[HSE06 hybrid DFT] Ag2B2Te3Se (C2, #5): calculated VBM–CBM gap = 1.83 eV
[DFT (PBEsol)] NaLiCu2S2 (Imm2, #44): hole effective mass m_h* harmonically averaged over directions = 0.238 m₀, G_VRH = 21.71 GPa, Young's modulus E in the Hill approximation = 57.44 GPa, highest zone-center phonon frequency of the computed cell = 359.1 cm⁻¹, mixing enthalpy with respect to P63/mmc NaCuS and P63/mmc LiCuS = 18.24 meV atom⁻¹, ν_H = 0.323
[DFT (PBEsol)] KNaTl2I4 (P2/m, #10), -1.5% uniaxial deformation along [100]: E(ε) − E(0) = 0.318 meV atom⁻¹, σ_uniaxial (tensile > 0) = -0.171 GPa
[HSE06 hybrid DFT] SrMgAu2Si2 (P-3m1, #164): formation energy from the elements = -0.47 eV atom⁻¹
[mBEEF] ScAgGa (P-6m2, #187), +1.5% uniaxial deformation along [1-100]: volume per atom = 18.9 Å^3/atom
[r2SCAN meta-GGA] MgNbCu4 (F-43m, #216): lowest zone-center optical phonon frequency (negative if imaginary) = 98.31 cm⁻¹
[DFT (PBEsol)] ZrInAl2 (I-4m2, #119): volume per atom = 18.7 Å^3/atom
[PET-OMAD-S (machine-learned potential)] Sc3GaSe4Te2 (C2, #5): Debye temperature Θ_D from the average sound velocity = 230.2 K
[optB88-vdW] ZrInSeS (R3m): electronic density of states near the Fermi level (within about 0.2 eV) = 0.508 states/eV per atom, ⟨v_F⟩ = 4.307 10⁵ m/s
[DFT (PBEsol)] Cs2PbI4 (C2/m, #12) (remark: without LO-TO splitting): ω_max(Γ) = 93 cm⁻¹
[SevenNet-l3i5 (machine-learned potential)] MgLiCuSnS4 (I-4, #82), +2% (001) biaxial strain: E(ε) − E(0) = 2.920 meV atom⁻¹, average in-plane stress (σ_xx + σ_yy)/2 (tensile > 0) = 1.055 GPa
[EAM (force field)] Fe6CoNi2Pd3 (C2/m, #12): transverse sound velocity v_t of the polycrystalline aggregate = 2.281 km/s, Debye temperature Θ_D from the average sound velocity = 329.3 K